Simulation summary

PBEsol+D3(BJ) run on InGa4PSb4 (Cm), (010) surface, 6.4 Å film finished: ionization potential = 4.66 eV
HSEsol run on HfS2Se2Sn (Pm), neutral Se on the Sn site, 24 atoms/cell finished: calculated widest gap near the Fermi level = 0.967 eV, calculated gap between filled and empty levels = 0.967 eV
HSE06 run on BrPZn2 (P3m1), 2D sheet, 1-layer-thick film (remark: doubtful) finished: electron affinity = 3.43 eV
SevenNet-0 (machine-learned potential) run on As2GaIn2Sb (Imm2), (010) face, thickness t = 6.5 Å finished: surface energy = 0.46 J/m2
PBEsol run on In2Pt (Fm-3m) finished: density of states within about 0.2 eV of the Fermi level = 0.376 states/eV per atom, mean Fermi velocity = 11.41 10⁵ m/s
PBEsol run on CoAuSb4 (P2/m), (110) surface, 12.7 Å film finished: work function = 4.67 eV
PBEsol run on AlI2Pd5, 2D sheet (remark: doubtful) finished: density of states within about 0.4 eV of the Fermi level = 0.432 states/eV per atom
PBE+D3(BJ) run on GaInSeTe (P3m1), Ge atom occupying a Ga lattice site (next to 1 In and 3 Te), 1 out of 8 finished: lattice constant a = 4.062 Å, lattice constant c = 16.50 Å, mean distance from the doped site to its 4 nearest neighbours = 2.718 Å, change in volume per atom = 0.406 %
LAK run on Hf2NiSi8Ti (Pm) finished: density of states within about 0.4 eV of the Fermi level = 0.240 states/eV per atom
GFN1-xTB (tight binding) run on TiPtSSe3 (P3m1) (remark: doubtful: it relaxed to a cell whose proportions differ from the given one's by over 8%) finished: density of states within about 0.4 eV of the Fermi level = 0.903 states/eV per atom
TPSS run on 3R-MoSSe (R3m) finished: calculated smallest direct gap = 1.582 eV
LDA run on Ga2AlP3 (P3m1), neutral P-on-Ga antisite (site 2 of 2), 24-atom cell finished: mean outward shift of the defect site's first shell of neighbours = -0.024 Å, largest shift of a host atom = 0.133 Å
GFN1-xTB (tight binding) run on CGe3Si4 (P-43m), As atom occupying a Ge lattice site, 1 out of 24 finished: density of states within about 0.4 eV of the Fermi level = 0.134 states/eV per atom
SevenNet-0 (machine-learned potential) run on C3GeSiSn (Cm) finished: volume = 13.1 Å³/atom
LDA run on O4SiSn (I4_1md) (remark: doubtful: it includes the strain energy of another functional's geometry) finished: formation energy = -2.43 eV/atom
PET-OMat-S+D3(BJ) (machine-learned potential) run on Ag3Cl4Li (C2/m) finished: formation energy = -0.96 eV/atom